First-principles data

Sr4Zn4Ge19 (space group #217) was studied in HSE06, where its calculated Eg equals 0.3 eV.
Within r2SCAN+rVV10, In3Ga3Al2As8 (space group #217) is found to have a calculated Eg of 1.0 eV.
Sc22Hf16N39 (space group #156) was studied in r2SCAN+rVV10, where its calculated Eg equals 0.0 eV.
K2Sc4SnS8 (space group #12) was studied in r2SCAN+rVV10, where its calculated Eg equals 1.4 eV.
K2Pd6Si (space group #225) was studied in r²SCAN, where its calculated Eg equals 0.0 eV.
SnGeF8 (space group #12) was studied in HSE06, where its calculated Eg equals 6.4 eV.
PON (space group I212121) was studied in HSE06, where its calculated Eg equals 6.7 eV.
Within GW (G0W0 from r2SCAN), LiBC (space group #194) is found to have a calculated Eg of 1.7 eV.
KAlTe2 (space group I-42d) was studied in G0W0 with spin-orbit coupling, where its calculated Eg equals 3.4 eV.
NiAl2TiO6 (space group R3) was studied in r2SCAN+U, where its calculated Eg equals 3.2 eV.
Within HSE06, rock-salt BaS (space group Fm-3m) is found to have a calculated Eg of 3.1 eV. Experiment gives it a band gap of 4.0 eV.
Within HSE06, Sc3CrO6 (space group #148) is found to have a calculated Eg of 5.0 eV.